compound; space group; case; method; result
GdTlK₂I₆; P2₁/c; -; a learned potential, harmonic, on a structure that the potential relaxed and DFT didn't; "lowest Γ-point optical phonon frequency from a machine-learned potential (negative if imaginary) 12 1/cm; highest Γ-point phonon frequency without LO-TO splitting (machine-learning potential) 139 1/cm; lowest phonon frequency at cell-doubling wavevectors from a machine-learning potential (negative if imaginary) -9 1/cm; most negative phonon frequency (MLIP, 0 if no imaginary modes) -9 1/cm; maximum phonon frequency (machine-learning potential) 154 1/cm"
Ba₃P₄; Fdd2; -; a learned potential, harmonic, on a structure that the potential relaxed and DFT didn't; "lowest Γ-point optical phonon frequency from a machine-learned potential (negative if imaginary) 55 1/cm; highest Γ-point phonon frequency without LO-TO splitting (machine-learning potential) 391 1/cm; lowest phonon frequency at cell-doubling wavevectors from a machine-learning potential (negative if imaginary) 39 1/cm; most negative phonon frequency (MLIP, 0 if no imaginary modes) 0 1/cm; maximum phonon frequency (machine-learning potential) 397 1/cm; mean phonon frequency ⟨ω⟩ (MLIP) 167 1/cm"
C49 TiSi₂; Cmcm; -; a learned potential, harmonic, on a structure that the potential relaxed and DFT didn't; "lowest Γ-point optical phonon frequency from a machine-learned potential (negative if imaginary) 194 1/cm; highest Γ-point phonon frequency without LO-TO splitting (machine-learning potential) 468 1/cm; lowest phonon frequency at cell-doubling wavevectors from a machine-learning potential (negative if imaginary) 118 1/cm; most negative phonon frequency (MLIP, 0 if no imaginary modes) 0 1/cm; maximum phonon frequency (machine-learning potential) 468 1/cm; mean phonon frequency ⟨ω⟩ (MLIP) 292 1/cm"
Pd₇Ba₂; R3̄m; -; a learned potential, harmonic, on a structure that the potential relaxed and DFT didn't; "lowest Γ-point optical phonon frequency from a machine-learned potential (negative if imaginary) 47 1/cm; highest Γ-point phonon frequency without LO-TO splitting (machine-learning potential) 247 1/cm; lowest phonon frequency at cell-doubling wavevectors from a machine-learning potential (negative if imaginary) 22 1/cm; most negative phonon frequency (MLIP, 0 if no imaginary modes) 0 1/cm; maximum phonon frequency (machine-learning potential) 247 1/cm; mean phonon frequency ⟨ω⟩ (MLIP) 119 1/cm"
Zr₂Se₃S₃; Pm; -; a learned potential, harmonic, on a structure that the potential relaxed and DFT didn't; "lowest Γ-point optical phonon frequency from a machine-learned potential (negative if imaginary) 46 1/cm; highest Γ-point phonon frequency without LO-TO splitting (machine-learning potential) 433 1/cm; lowest phonon frequency at cell-doubling wavevectors from a machine-learning potential (negative if imaginary) 15 1/cm; most negative phonon frequency (MLIP, 0 if no imaginary modes) 0 1/cm; maximum phonon frequency (machine-learning potential) 445 1/cm; mean phonon frequency ⟨ω⟩ (MLIP) 202 1/cm"
In₃AsS₂; Pmn2₁; -; a learned potential, harmonic, on a structure that the potential relaxed and DFT didn't; "lowest Γ-point optical phonon frequency from a machine-learned potential (negative if imaginary) 32 1/cm; highest Γ-point phonon frequency without LO-TO splitting (machine-learning potential) 346 1/cm; lowest phonon frequency at cell-doubling wavevectors from a machine-learning potential (negative if imaginary) 17 1/cm; most negative phonon frequency (MLIP, 0 if no imaginary modes) 0 1/cm; maximum phonon frequency (machine-learning potential) 351 1/cm; mean phonon frequency ⟨ω⟩ (MLIP) 171 1/cm"
Au₃Mg₂Y; P3̄m1; -; a learned potential, harmonic, on a structure that the potential relaxed and DFT didn't; "lowest Γ-point optical phonon frequency from a machine-learned potential (negative if imaginary) 40 1/cm; highest Γ-point phonon frequency without LO-TO splitting (machine-learning potential) 278 1/cm; lowest phonon frequency at cell-doubling wavevectors from a machine-learning potential (negative if imaginary) 11 1/cm; most negative phonon frequency (MLIP, 0 if no imaginary modes) -11 1/cm; maximum phonon frequency (machine-learning potential) 283 1/cm"
Y3BiSe2; P-3m1; -; a learned potential, harmonic, on a structure that the potential relaxed and DFT didn't; "lowest Γ-point optical phonon frequency from a machine-learned potential (negative if imaginary) 87 1/cm; highest Γ-point phonon frequency without LO-TO splitting (machine-learning potential) 206 1/cm; lowest phonon frequency at cell-doubling wavevectors from a machine-learning potential (negative if imaginary) 45 1/cm; most negative phonon frequency (MLIP, 0 if no imaginary modes) 0 1/cm; maximum phonon frequency (machine-learning potential) 206 1/cm; mean phonon frequency ⟨ω⟩ (MLIP) 130 1/cm"
Mn₃SiC; Cmcm; -; a learned potential, harmonic, on a structure that the potential relaxed and DFT didn't; "lowest Γ-point optical phonon frequency from a machine-learned potential (negative if imaginary) 135 1/cm; highest Γ-point phonon frequency without LO-TO splitting (machine-learning potential) 652 1/cm; lowest phonon frequency at cell-doubling wavevectors from a machine-learning potential (negative if imaginary) 76 1/cm; most negative phonon frequency (MLIP, 0 if no imaginary modes) 0 1/cm; maximum phonon frequency (machine-learning potential) 654 1/cm; mean phonon frequency ⟨ω⟩ (MLIP) 311 1/cm"
Ag2InAlSe4; I-4; -; a learned potential, harmonic, on a structure that the potential relaxed and DFT didn't; "lowest Γ-point optical phonon frequency from a machine-learned potential (negative if imaginary) 25 1/cm; highest Γ-point phonon frequency without LO-TO splitting (machine-learning potential) 362 1/cm; lowest phonon frequency at cell-doubling wavevectors from a machine-learning potential (negative if imaginary) 24 1/cm; most negative phonon frequency (MLIP, 0 if no imaginary modes) 0 1/cm; maximum phonon frequency (machine-learning potential) 382 1/cm; mean phonon frequency ⟨ω⟩ (MLIP) 153 1/cm"
Sn₅Ag₆Ca₃; Immm; element: Ca; a learned potential, harmonic, on a structure that the potential relaxed and DFT didn't; "lowest Γ-point optical phonon frequency from a machine-learned potential (negative if imaginary) 30 1/cm; highest Γ-point phonon frequency without LO-TO splitting (machine-learning potential) 184 1/cm; lowest phonon frequency at cell-doubling wavevectors from a machine-learning potential (negative if imaginary) 27 1/cm; most negative phonon frequency (MLIP, 0 if no imaginary modes) 0 1/cm; maximum phonon frequency (machine-learning potential) 191 1/cm; mean phonon frequency ⟨ω⟩ (MLIP) 111 1/cm"
TaPbS₂; P6̄m2; -; a learned potential, harmonic, on a structure that the potential relaxed and DFT didn't; "lowest Γ-point optical phonon frequency from a machine-learned potential (negative if imaginary) -23 1/cm; highest Γ-point phonon frequency without LO-TO splitting (machine-learning potential) 376 1/cm; lowest phonon frequency at cell-doubling wavevectors from a machine-learning potential (negative if imaginary) -16 1/cm; most negative phonon frequency (MLIP, 0 if no imaginary modes) -23 1/cm; maximum phonon frequency (machine-learning potential) 376 1/cm"
C₂F₆; C2/m; -; a learned potential, harmonic, on a structure that the potential relaxed and DFT didn't; "lowest Γ-point optical phonon frequency from a machine-learned potential (negative if imaginary) 25 1/cm; highest Γ-point phonon frequency without LO-TO splitting (machine-learning potential) 1448 1/cm; lowest phonon frequency at cell-doubling wavevectors from a machine-learning potential (negative if imaginary) 9 1/cm; most negative phonon frequency (MLIP, 0 if no imaginary modes) 0 1/cm; maximum phonon frequency (machine-learning potential) 1449 1/cm; mean phonon frequency ⟨ω⟩ (MLIP) 558 1/cm"
LaCO; C2/m; -; a learned potential, harmonic, on a structure that the potential relaxed and DFT didn't; "lowest Γ-point optical phonon frequency from a machine-learned potential (negative if imaginary) 92 1/cm; highest Γ-point phonon frequency without LO-TO splitting (machine-learning potential) 1893 1/cm; lowest phonon frequency at cell-doubling wavevectors from a machine-learning potential (negative if imaginary) 16 1/cm; most negative phonon frequency (MLIP, 0 if no imaginary modes) 0 1/cm; maximum phonon frequency (machine-learning potential) 1895 1/cm; mean phonon frequency ⟨ω⟩ (MLIP) 348 1/cm"
Al₆Pd₅; P3̄m1; -; a learned potential, harmonic, on a structure that the potential relaxed and DFT didn't; "lowest Γ-point optical phonon frequency from a machine-learned potential (negative if imaginary) 68 1/cm; highest Γ-point phonon frequency without LO-TO splitting (machine-learning potential) 342 1/cm; lowest phonon frequency at cell-doubling wavevectors from a machine-learning potential (negative if imaginary) 40 1/cm; most negative phonon frequency (MLIP, 0 if no imaginary modes) 0 1/cm; maximum phonon frequency (machine-learning potential) 354 1/cm; mean phonon frequency ⟨ω⟩ (MLIP) 195 1/cm"
ZnSc₂S; Cmcm; element: Zn; a learned potential, harmonic, on a structure that the potential relaxed and DFT didn't; "lowest Γ-point optical phonon frequency from a machine-learned potential (negative if imaginary) 95 1/cm; highest Γ-point phonon frequency without LO-TO splitting (machine-learning potential) 355 1/cm; lowest phonon frequency at cell-doubling wavevectors from a machine-learning potential (negative if imaginary) -33 1/cm; most negative phonon frequency (MLIP, 0 if no imaginary modes) -33 1/cm; maximum phonon frequency (machine-learning potential) 355 1/cm"